Simulation summary

PBE predicts that AlAsGaN in P3m1 (remark: doubtful: differences from other cells or methods may come from unequal k-meshes, smearings or other settings) has a lowest zone-centre optic mode frequency (negative when imaginary) of 85.95 cm^-1. PBEsol predicts that Cu3Pt in C2/m (-0.75% (100) biaxial strain) has an average volume per atom of 12.3 Å3/atom.